LiTi2S4 (C2/m), metal: Li, role: cathode; DFT (r2SCAN); average voltage vs. Li down to 1.5 V: 1.84 V; capacity for lithium uptake on discharge to 1.5 V: 116 mAh/g; ΔV/V_0 after Li uptake to a lower cutoff of 1.5 V: 3 %